Computed values

tetragonal Ba₂CuO₂F₂ (I4/mmm) | r²SCAN | K0: 89 GPa
LaAu2 (Imma) | GGA-PBE | calculated density: 12.04 g/cc | ΔE vs. competing phases: -62 meV atom⁻¹ | crystal binding energy relative to isolated atoms: 4.26 eV atom⁻¹ | electronic density of states at the Fermi level N(EF): 0.80 per eV per atom
orthorhombic AlTiMoO₆ (Cmmm) | HSE | computed bandgap: 1.79 eV
Mn2GeO4 (I-42d) | r2SCAN+U | net magnetic moment μ: 0.00 μB/atom